Calculated properties

1. V diffusion along the symmetric tilt grain boundary of hcp Ru with boundary plane (10-12) and tilt axis [1-210]: r²SCAN (remark: this method missed its lab check) energy of the substitutional V above the most stable state of V there 0.00 eV, energy of the pair of substitutional V and a vacancy on Ru sites above the most stable state of V there 1.55 eV, energy of the V interstitial or interstitialcy above the most stable state of V there 3.40 eV